Formula, Space group, Case, Theory, Remark, Result
SiCl4* scission to SiCl3* + Cl* over Ni-terminated δ-phase Ni2Si (100) (lattice axes b < a < c) carrying 2.9 preadsorbed PF3 per nm², -, 1.05 nm² cell, optB88-vdW//rev-vdW-DF2, not checked against measurements, ΔEr (each adsorbed species calculated separately) -1.11 eV
sinoite (disilicon dinitride oxide), -, "Cr substituting for Si, charge -2, spin 2, about C1 symmetry, nucleus: Cr with 1 O at 1.90 Å and 3 N at 1.97 to 2.10 Å, part of the defect and with the most spin", HSE, "transition-metal guests' couplings missed their lab check; the orbital term is left out, and may be large", weakest principal component of the chromium-53 hyperfine interaction 14.6 MHz; second-strongest principal component of the chromium-53 hyperfine interaction 24.7 MHz; largest-magnitude principal value of the ⁵³Cr hyperfine tensor 34.1 MHz; core contribution to the hyperfine constant A_iso(⁵³Cr) 49.5 MHz
HF-mediated Si–O bond scission in the SiO2 model cluster Si(OH)2F-OSiH3 in water, -, "1 further explicit water, etchant at 1 mol/L, associative path", ωB97M-V/C-PCM//B3LYP-D4, "this method missed its lab check; in ωB97M-V/SMD it lies below a neighboring minimum, so is no barrier from that side", Gibbs free energy of TS3 (Si-O bond cleavage) relative to the separated reactants at 25 °C 33.5 kJ/mol
α-alumina, R-3c, "defect pair of Hf substituting for Al and Si substituting for Al, charge +1, spin 1/2, about C3 symmetry, nucleus: Al with 6 O at 1.83 to 2.05 Å, 3.37 Å from the atom with the most spin, mean of 3 alike", r2SCAN on HSE06 geometries, this charge is never the stable one, ²⁷Al nuclear quadrupole coupling constant (NQCC) 3.71 MHz; net unpaired spin inside the atomic Voronoi polyhedron 0.002 electrons
reaction Ru(acac)2(CO)2* → Ru(acac)2(CO)* + CO* on Al-terminated RuAl(100) precovered with 1.9 CH3CH(CH2)CH3 per nm², -, "1.61 nm² cell, acac: acetylacetonate", harmonic transition-state theory on r2SCAN+rVV10//rev-vdW-DF2, "the same calculation in rev-vdW-DF2 missed its lab check on clean surfaces' barriers; may be too fast, as any rise to the separated fragments isn't counted", "log10(k1/s⁻¹), forward step, T = 200 °C 2.5; log10(k1/s⁻¹), forward step, T = 300 °C 4.1; log10(k1/s⁻¹), forward step, T = 400 °C 5.2; log10 of the reactive sticking coefficient at 300 °C, neglecting site blocking by the layer 0.0"
intermediate in the aqueous cleavage of the Si-Cl bond of Si(SiH3)3-Cl (a cluster model of silicon after a halogen's etch) by HF, -, "4 further explicit waters, etchant at 1 mol/L, associative path; at this point: adduct", ωB97M-V/SMD//B3LYP-D4, -, Si-Cl Wiberg bond order (bond to the leaving group) 0.29; IAO partial charge of the central Si 0.43 e; net atomic charge of the leaving Cl from IAO population analysis -0.68 e; Si–F Wiberg index for the newly created bond 0.42
tungsten carbide, P-6m2, Zn in an interstitial position, r²SCAN, -, Bader charge on Zn 0.06 e; local magnetic moment on Zn 0 μB; relaxation volume 14.4 Å³; d_min(Zn-C) 1.86 Å; d_min(Zn-W) 2.34 Å
clean hexagonal La2O3(0001) surface, -, "reaction La* + CH3COOH(g) → La(CH3COO)* + H* (on O) at a top La atom (originally bonded to 6 O), 1.20 nm² cell", rev-vdW-DF2//r2SCAN+rVV10, not checked against measurements, ΔE of ligand uptake -1.67 eV
"RuO4 adsorbed on Si(100)-(2×1), with one NH2 and one H on each dimer, and every NH2 on the same side of the row", -, "coverage 0.85 per nm², reacted: split into RuO (on Si) and 3 × O (on Si), 3 Ru-O bonds opened", r2SCAN+rVV10, not checked against measurements; other products may be lower, reactive adsorption energy from the gas (negative if exothermic) -8.19 eV
GaAlAs2 (P-4m2) doped with silicon to 6.8×10²⁰ cm⁻³ (6.25% of the gallium sites), -, "ordered alloy, periodic array of neutral dopants, at the undoped r2SCAN lattice, site symmetry -42m", r²SCAN, not checked against measurements, average bond length around Si 2.406 Å; shift of Si away from its nominal lattice site 0.00 Å; average bond length of the replaced host atom before doping 2.460 Å
monoclinic gallium oxide, -, "defect pair of Sn substituting for Ga and the Ga vacancy, charge 0, spin 1, on the Ga site with 4 O at a mean 1.84 Å and the Ga site with 4 O at a mean 1.84 Å, about C2h symmetry, nucleus: Ga with 4 O at 1.82 to 1.86 Å, 4.28 Å from the atom with the most spin, mean of 2 alike", HSE, the isotropic part lacks core polarization, isotropic hf interaction constant a of ⁶⁹Ga -2.10 MHz; ⁶⁹Ga anisotropic hyperfine parameter b (A∥ = a + 2b) 0.13 MHz
Q³ α-cristobalite SiO2(101) surface (4.9 SiOH nm⁻²), -, "band of the umbrella of CH3 bonded to O (3 modes per cell) at the reacting site before the step O-Hf(OMe)3* → O-HfH(OMe)2* + H2C=O (earlier: Hf(OMe)4 monomer binds at O-H and loses OMe as MeOH), 1.6 nm² cell", r2SCAN+rVV10, such values missed their lab check in r2SCAN+rVV10, intensity-weighted average harmonic wavenumber 1469 cm⁻¹; ω_harm (D in place of H) 1097 cm⁻¹
adjacent carbon substituents on two selenium sites of the same plane in free-standing monolayer 2H-WSe2, -, -, rev-vdW-DF2, such values missed their lab check, (0/-) CTL above the VBM 0.99 eV; (0/-) CTL below the CBM 0.60 eV; (0/-1) transition level referenced to vacuum -4.32 eV; (-/2-) CTL above the VBM 1.90 eV; (-/2-) CTL below the CBM -0.30 eV; (-1/-2) transition level referenced to vacuum -3.42 eV
sphalerite (zinc sulfide), -, H in an interstitial position, HSE, -, "shortest H–S bond length, q = +1 1.34 Å"
Ti_Ir at the IrAl(110)/α-quartz SiO2(0001) coincidence interface with O-terminated SiO2, -, "one solute atom per 1.27 nm², matched at 10:6 surface cells, rotated by 0°, SiO2 strained by 1.4% and -0.6%", r²SCAN, "not checked against measurements; an idealized interface, with no sites tried inside the SiO2; the partner has distorted; the host has moments that may be an artifact", impurity segregation energy at the most favourable site with respect to a substitutional lattice site in bulk IrAl (negative = exothermic) -4.49 eV
NH3(ads) → NH2(ads) + H(ads) on Ir(211) at a CH2CHCH2 precoverage of 1.8 nm⁻², -, 1.09 nm² cell, rev-vdW-DF2, this method missed its lab check on clean surfaces' barriers; any barrier to entering the layer is left out, ETS − E(gas-phase reactant) -0.22 eV
Ca at the coincidence interface of Cu(111) with Ru(0001), -, "one solute atom per 0.72 nm², matched at 13:12 surface cells, rotated by 16.1°, Ru strained by -2.7% and -2.7%", r²SCAN, "not checked against measurements; an idealized interface, with no sites tried inside the Ru; the conductor would break within itself first", "E_seg^FS, solute from a bulk substitutional site in Cu to the Cu fracture surface (negative = binding) -2.43 eV"
amorphous oxide with a metal composition of In:Ga:Zn = 1:2:1, -, "Ga atom (bonded to 3 O; to 4 O without the defect; 2.37 Å from the defect) at an O vacancy (charge 0; the missing O was bonded to 1 In and 2 Ga; nearest metals Ga at 1.6 Å, In at 1.9 Å, Ga at 2.4 Å, Zn at 2.8 Å and In at 3.6 Å)", LAK on r2SCAN geometries, such values missed their lab check; a learned potential made the glass, gallium-71 quadrupolar coupling C_Q 64.3 MHz
amorphous oxide with a metal composition of In:Ga:Zn = 4:1:1, -, "O atom (bonded to 4 In; to 3 In without the defect; 3.01 Å from the defect) at an O vacancy holding one H (charge +1; as H on metal; the missing O was bonded to 4 In; nearest metals In at 2.1 Å, In at 2.2 Å, In at 2.3 Å, In at 2.8 Å and In at 3.8 Å)", HSE06 on r2SCAN geometries, such values missed their lab check; a learned potential made the glass, C_Q(¹⁷O) 3.14 MHz
"BAs:Te (F-43m, N_Te = 5.7×10²⁰ cm⁻³, 1.56% of As sites)", -, "periodic array of neutral dopants, at the undoped r2SCAN lattice, no spin-orbit coupling", LAK on r2SCAN geometries, not checked against measurements, change in energy on doping of the lowest level arising from the conduction band edge splitting -0.073 eV; spectral weight of the lowest CBM-derived level 81 %; doping-induced shift of the second-lowest level of the split conduction band edge -0.012 eV; spectral weight carried by the second-lowest level arising from the conduction-band-edge splitting 18 %
C substituting for O near the a-SiO2/a-InGaZnO4 interface, -, 4.0 Å into the amorphous InGaZnO4 from interface 1, HISS, one site in one model; shallow levels aren't counted; includes a wider rearrangement of the stack, stable charge state q at EF = EV (amorphous InGaZnO4) 6 e; equilibrium charge state at EF = EC in a-InGaZnO4 4 e
reaction of adsorbed Hf(NH2)I3 to give adsorbed Hf(HI)(NH)I2 on a slab of HfN(100) terminated by Hf/N, -, -, harmonic transition-state theory on optB88-vdW//rev-vdW-DF2, the same calculation in rev-vdW-DF2 missed its lab check on barriers, "log10(k1/s⁻¹), forward step, T = 200 °C -14.0; log10(k1/s⁻¹), forward step, T = 300 °C -9.0; log10(k1/s⁻¹), forward step, T = 400 °C -5.5; log10 kr (s⁻¹) for the reverse reaction at 300 °C 8.7"
gas-phase ligand-exchange TS for SiF4 + SiCl(CH3)3 → SiClF3 + SiF(CH3)3, -, singlet path, ωB97X-D3(BJ), -, unsigned imaginary frequency νi 191 cm⁻¹; q_Hirshfeld (first reactant fragment) -0.24 e
"SiH3CH3* → SiH2CH3* + H* on Nb-precovered, Si-terminated NbSi2(10-12) (16.9 Nb/nm²)", -, 1.53 nm² cell, optB88-vdW//rev-vdW-DF2, "the same calculation in rev-vdW-DF2 missed its lab check on clean surfaces' barriers; the surface itself rearranges; the layer rearranges into a lower form than its reference; the layer is metastable; no saddle, as the path falls straight to the products", "maximum energy along the proposed reaction path, relative to the gas-phase reactant -1.99 eV"
H2O(a) → OH(a) + H(a) on the Al-terminated (10-11) face of Ni2Al3, -, -, harmonic transition-state theory on r2SCAN+rVV10//rev-vdW-DF2, the same calculation in rev-vdW-DF2 missed its lab check on barriers, "log10(k1/s⁻¹), forward step, T = 200 °C 10.1; log10(k1/s⁻¹), forward step, T = 300 °C 10.5; log10(k1/s⁻¹), forward step, T = 400 °C 10.7; log₁₀(k_−1/s⁻¹), reverse step, per site with θ = 1 for each reacting adsorbate, T = 300 °C -3.5; reactive sticking coefficient at 300 °C (log10) 0.0"
"transition state 2 of the aqueous-phase In(OH)2(H2O)-NH2 + HCl reaction (In–N scission, cluster model of InN)", -, "3 further explicit waters, etchant at 1 mol/L, its parts already together, a path on which the metal first binds the new group; at this point: In-N breaks", B3LYP-D4/C-PCM, -, imag. freq. (abs. value) 111 cm⁻¹
amorphous oxide with a metal composition of In:Ga:Zn = 3:1:2, -, metal atom (of those within 4 Å) whose 1s level changes most at interstitial H (charge +1), LAK on r2SCAN geometries, such values missed their lab check; a learned potential made the glass; some sites aren't minima in HSE06; some sites include a lasting rearrangement of the glass, gallium-71 quadrupolar coupling magnitude C_Q averaged across 7 sites where the atom is gallium 17.0 MHz; smallest magnitude of the ⁷¹Ga quadrupole coupling constant C_Q over 7 sites where the metal is Ga 8.3 MHz; maximum absolute ⁷¹Ga quadrupolar coupling constant C_Q among 7 sites where that atom is Ga 26.9 MHz; 1σ spread in the absolute ⁷¹Ga quadrupole coupling constant C_Q across 7 sites where the atom is Ga 6.8 MHz; average magnitude of ⁷¹Ga C_Q in GaO_4 environments (4 sites) 16.2 MHz; average magnitude of ⁷¹Ga C_Q in GaO_5 environments (3 sites) 18.0 MHz
substitutional N on an O site with added F near the amorphous Al2O3/amorphous InGaZnO4 interface, -, 6.5 Å into the amorphous InGaZnO4 from interface 1, HSE, one site in one model, "maximum Hirshfeld spin moment on a single atom (N), charge state +2 0.94 μB"
superlattice of alternating (001) layers of perovskite SrTiO3 and SrZrO3, -, "3 and 1 cation planes in turn, stress-free, space group Pc", r2SCAN+rVV10, not checked against measurements; its symmetry isn't settled, effective co-ordination number of titanium 5.7; maximum titanium offset with respect to its site in the ideal structure 0.15 Å; mean distance between zirconium and its coordinating neighbours 2.069 Å; min. Zr bond length 2.046 Å; effective co-ordination number of zirconium 6; maximum zirconium offset with respect to its site in the ideal structure 0.03 Å
amorphous carbon-doped silicon oxide (SiCOH) with a methyl/Si molar ratio of unity (represented by Si22C22O33H66), -, "reaction Si-CH3 + H2S → Si-SH + CH4 of one molecule with one Si-CH3 bond, at one 1.85 Å bond picked for a low transition state, with the attacked Si bonded to 2 O and 2 C, and the leaving C to 3 H and 1 Si at angles of 111°, 111° and 113° to the bond", PBE0-D3(BJ) on r2SCAN+rVV10 geometries, "barely checked against measurements; the glass is a bond-switching model; probably about 0.2 eV too low, to judge by coupled cluster on molecules", ETS (vs. free gas + empty glass) 1.86 eV; activation energy Ea from the lowest-energy pre-reaction state at the bond 2.23 eV
2H-aluminum nitride, -, "defect pair of O substituting for N and Zr substituting for Al, in its lowest form at each charge", DD-r2SCAN, the spin is unsure; not checked against measurements, "algebraically smallest eigenvalue of Pij, the elastic dipole tensor, in the 0 charge state (positive if the crystal expands) 6.5 eV; P2 (q = 0), elastic dipole tensor eigenvalue with P1 ≤ P2 ≤ P3 (positive for expansion) 12.7 eV; largest principal value of the elastic dipole tensor in charge state 0 (positive for lattice expansion) 19.5 eV"
tetragonal (P42/nmc) HfO2 co-doped with 6.25 at.% Sr and 6.25 at.% W (cation basis), -, "stress-free, one quasi-random Hf28Sr2W2O64 cell", HSE06 on r2SCAN+rVV10 geometries, "not checked against measurements; the tetragonal cell is distorted, and is tetragonal only on average", "energy of the highest filled state with respect to the polar Pca2_1 phase's, with the anions as the alignment reference 0.11 eV; conduction band edge relative to that of the polar Pca21 phase, with levels aligned at the anions 0.35 eV"